A neutral As monovacancy (VAs) (next to 3 Al and 1 Ga) in GaAl$_3$PAs$_3$ (No. 6) (vs. pure elements, 32 atoms/cell) was studied in DFT-PBEsol, where its formation energy E$_f$ equals 3.59 eV. The neutral O self-interstitial (O$_\text{i}$) in ordered Ge$_{0.25}$Si$_{0.75}$O$_2$ (No. 47) (vs. pure elements, 36 atoms/cell) was studied in DFT-PBE (remark: doubtful: it includes the strain energy of another functional's geometry), where its formation energy E$_f$ equals 4.70 eV.